Computed values

## 8-cation-layer unsupported (100) slab of anatase TiO2 (space group I41/amd), 2×1 lateral supercell (A = 72 Å²), top and bottom surfaces each carrying 7 HF
r2SCAN+rVV10 results
remark: not checked against measurements
surface stress component parallel to the 7.55 Å lattice vector (positive = tensile): 0.47 N/m
surface stress ⊥ 7.55 Å cell edge (+ tensile, − compressive): 0.66 N/m
absolute value of the shear surface stress τ_xy with x parallel to the 7.55 Å lattice vector: 0.12 N/m